Calculated properties

crystal, symmetry, case, method, remark, result
rhombohedral Ti2Ni3Cu3, #155, "neutral B(i), 32-atom supercell", HSE06, -, density of electronic states g(E) within roughly 0.4 eV on either side of the Fermi level 0.285 states/eV per atom
tetragonal TaAs (tantalum arsenide), #109, "In(Ta), 1/18 substitution", r2SCAN+rVV10, -, energy of substitution 3.5 eV
orthorhombic Sc8Sn3GeN2, #38, -, GGA-PBEsol, -, V/N 19 Å3/atom
La6ZnGa5, Immm, "(100) surface, 7.9 Å film", GGA-PBEsol, -, vacuum work function 3.3 eV
tetragonal RhCo(110) slab, #141, 5.1 Å thick layer, r²SCAN, -, specific surface energy 2.3 J/m²
tetragonal Mg2Ag2In(100) slab, #127, 7.5 Å thick layer, r2SCAN+SOC, -, specific surface energy 0.9 J/m²
trigonal Ba3Hf2MoO9, #164, "neutral V(Ba) (site 2 of 2), 30-atom supercell", r²SCAN, -, average outward breathing displacement of the defect's nearest neighbours 0.029 Å; maximum change in position of a host atom 0.116 Å
NbNiAs, -, "(100) film, about 9 Å thick, with Ge for the outermost As", HSE06, -, calculated electronic band gap 0.0 eV
monoclinic MgNi2O4, #12, -, HSE06, -, density of electronic states g(E) within roughly 0.4 eV on either side of the Fermi level 0.001 states/eV per atom; largest on-site spin moment 0.914 μ_B
trigonal PbGeTeO6, #149, -, HSE06, -, electron effective mass m* 0.40 mₑ
monoclinic NaHClBr, #8, -, PET-OMAD-S (machine-learned potential), -, minimum optical phonon frequency ω_min at the Γ point (imaginary modes negative) 70.80 cm^-1
TaMnCo2, Fm-3m, "(110) surface, 6.2 Å film", GGA-PBEsol, -, vacuum work function 4.6 eV
MgZn3Si2O8, Imm2, "Au substituting for Mg, 1 in 4", rev-vdW-DF2, -, total magnetic moment per cell 0.999 μ_B; largest on-site spin moment 0.313 μ_B
tetragonal SrCuNiP2, #119, "Ag(Ni), 1/5 substitution", mBEEF, doubtful: it includes the strain energy of another functional's geometry, energy of substitution 0.8 eV
orthorhombic V3Mo2Ru(010) slab, #65, 19.2 Å thick layer, HSE06, -, density of electronic states g(E) within roughly 0.2 eV on either side of the Fermi level 0.487 states/eV per atom
Ba2MgAg3Zn4, P-4m2, "neutral Ag interstitial, 30-atom cell", r²SCAN, -, maximum change in position of a host atom 1.094 Å
Mg3YCu3, P63/m, -, PET-MAD-S 1.6 (machine-learned potential), -, bulk modulus 51 GPa
hexagonal Nb2AuC, #194, "N(C), 1/8 substitution", PET-MAD-S 1.6 (machine-learned potential), -, energy of substitution -0.9 eV
low-pressure magnesium boron nitride, -, "Fe(B), 1/8 substitution", r²SCAN, -, cell length a 3.548 Å; unit-cell edge length c 16.06 Å; mean dopant-site bond length (CN = 2) 1.715 Å; per-atom volume change ΔV/V_0 1.076 %
monoclinic Mn2Fe3Pd(010) slab, #12, 7.0 Å thick layer, HSE06, -, calculated electronic band gap 0.0 eV
CsZnAs, P-6m2, "neutral As interstitial, 36-atom cell, from the pure elements", r²SCAN, -, E_f 1.4 eV
tetragonal Rh4Ni3Ge(100) slab, #139, 5.7 Å thick layer, GGA-PBEsol, -, density of electronic states g(E) within roughly 0.2 eV on either side of the Fermi level 1.704 states/eV per atom; spin polarization near the Fermi level -19.59 %; largest on-site spin moment 0.631 μ_B
Rh2In9, P21/c, -, GGA-PBEsol, -, V/N 21 Å3/atom
In2AsSb, I-42d, -, LDA, -, V/N 31 Å3/atom
RbCo3O6, -, "(010)-oriented film, thickness ≈ 13 Å, indices referred to the ordered cell, Rh substituted for the outermost Co", HSE12, -, magnetic moment per atom 0.2 μ_B/atom
trigonal Nb4Mo3Ru2(0001) slab, #164, 8.2 Å thick layer, r²SCAN, -, mean nearest-neighbour distance 2.595 Å; separation of the film's two opposite outermost atomic planes 6.889 Å; shortest interatomic contact 2.479 Å
CaFeNiSi2, I-4m2, "(100) surface, 11.6 Å film", HSE06, doubtful, vacuum work function 4.0 eV
PdAl6Ge2, P31m, -, GGA-PBEsol, -, density of electronic states g(E) within roughly 0.4 eV on either side of the Fermi level 0.327 states/eV per atom
rhombohedral Mo2Si5C7, #160, -, GGA-PBEsol, -, formation energy from the elements 0.0 eV atom⁻¹
trigonal Cd2SSe(11-20) slab, #156, 8.4 Å thick layer, r²SCAN, -, specific surface energy 0.4 J/m²
hexagonal WAl5, #182, "Ta(W), 1/6 substitution", TPSS, -, density of electronic states g(E) within roughly 0.4 eV on either side of the Fermi level 0.187 states/eV per atom
orthorhombic Ni3Al2(100) slab, #43, 6.3 Å thick layer, r²SCAN, "doubtful: the cells may differ in a second way, such as a distortion that only some of them made, so their differences needn't come from the stated change", separation of the film's two opposite outermost atomic planes 4.462 Å; shortest interatomic contact 2.317 Å